- InSb3Te6 [P21/m, no. 11]: AMSET (on HSE06's bands) mobility of electrons in the photodiode 117.7 cm²/(V s), mobility of holes in the photodiode 50.1 cm²/(V s)
- Mg5Tl3 [Cmmm]: the Boltzmann equation for a metal (on r2SCAN's electron-phonon coupling, with PBEsol's spin-orbit correction) mean free path of electrons at 300 K in r2SCAN, with any correction for spin-orbit coupling 9.1 nm, phonon-limited resistivity at 300 K in r2SCAN, with any correction for spin-orbit coupling 16.36 μΩ cm, resistivity at 300 K of a square wire 8 nm wide in r2SCAN, with any correction for spin-orbit coupling 32.4 μΩ cm, Drude lifetime of the electrons at 300 K 8.12 fs, ratio of the highest to the lowest resistivity by direction in r2SCAN, with any correction for spin-orbit coupling 1.09, phonon-limited resistivity at 300 K along the best direction in r2SCAN, with any correction for spin-orbit coupling 15.89 μΩ cm
- Rb2BaO2 [P21/c, no. 14]: r2SCAN shear modulus 9 GPa, Young's modulus 25 GPa
- As16S17 [P1, no. 1], (011)-oriented surface: r2SCAN+rVV10 surface energy 0.15 J/m²
- KTmS2 [R-3m, no. 166]: PBEsol energy to lift an f electron into the empty bands, in the Hubbard-I limit 5.9 eV
- TiSn2 [Fddd, no. 70]: PBEsol logarithmic mean energy of the phonons that couple 12.4 meV, London penetration depth without defects 69 nm, coherence length without defects 230 nm, spread of the superconducting gap over the Fermi surface 81 %, product of λ and the phonons' mean square energy 172 meV²
- ZrNbB4 [P6/mmm, no. 191]: anisotropic Eliashberg theory in r2SCAN superconducting temperature by anisotropic Eliashberg theory in r2SCAN, with any correction for spin-orbit coupling 0.4 K
- SrNb2O4 [Pbcm]: HSE06 net moment 0.00 μB per atom
- BaCu2Sb2 [P4/nmm, no. 129]: r2SCAN bulk modulus 64 GPa
- Au3InBi2 [Cmcm, no. 63], (110)-oriented surface: r2SCAN+rVV10 surface energy 0.79 J/m²
- Ti3C2As [P63/mmc, no. 194]: r2SCAN energy of formation -1.01 eV per atom
- Sr3Ta2O8 [R-3m], (11-20) surface: r2SCAN surface energy 0.77 J/m²
- ytterbium(II) bromide (YbBr2) [Pbcn, no. 60]: r2SCAN bulk modulus 28 GPa
- ordered Ga0.5Al0.5Sb [P-4m2, no. 115], temperature: 300: r2SCAN+rVV10 lattice thermal conductivity in its best direction at 300 K by the Boltzmann equation in r2SCAN 43.42 W/(m K), mean lattice thermal conductivity with one isotope of each element at 300 K by the Boltzmann equation in r2SCAN 42.86 W/(m K), share of the heat-carrying phonons' scattering that is by four-phonon collisions at 300 K by the Boltzmann equation in r2SCAN 21.0 %, free path beyond which half of the heat is carried at 300 K by the Boltzmann equation in r2SCAN 1115.9 nm, lattice thermal conductivity along a at 300 K by the Boltzmann equation in r2SCAN 43.42 W/(m K), lattice thermal conductivity along b at 300 K by the Boltzmann equation in r2SCAN 43.42 W/(m K)
- Mg2ZnS3 [Cmc21, no. 36], temperature: 600, bands: hse06, carriers: holes, doping: 19: r2SCAN's bands fitted to HSE06's (with spin-orbit coupling) band gap of the bands used, in HSE06 with spin-orbit coupling 4.22 eV
- CuGa3As2Te2 [C2, no. 5], temperature: 600, bands: hse06, carriers: electrons, doping: 19: AMSET without the carriers' screening of phonons (r2SCAN's bands fitted to HSE06's, with spin-orbit coupling) share of polar phonons in the pure crystal's scattering of electrons at 600 K 86 %, rate at which polar phonons scatter electrons in the pure crystal at 600 K 17.3 per ps, conductivity with 10¹⁹ electrons per cm³ at 600 K by AMSET 561 S/cm, Seebeck coefficient with 10¹⁹ electrons per cm³ at 600 K by AMSET -219 μV/K